Calculated properties

[r²SCAN+rVV10] K2AgInCl6 [P2_1/c]: principal component of the electric field gradient at the indium site = 0.93 ×10²¹ V/m², η of the EFG at In = 0.43, absolute value of eQV_zz/h at the indium nucleus = 17.3 MHz, highest In NQR frequency = 2.85 MHz
[r²SCAN+U+rVV10] AgMnSbCl6 [P-31c]: principal component of the electric field gradient at the silver site = -0.30 ×10²¹ V/m², η of the EFG at Ag = 0.00, principal component of the electric field gradient at the manganese site = 0.141 ×10²¹ V/m², η of the EFG at Mn = 0.00, absolute value of eQV_zz/h at the manganese nucleus = 1.13 MHz, highest Mn NQR frequency = 0.338 MHz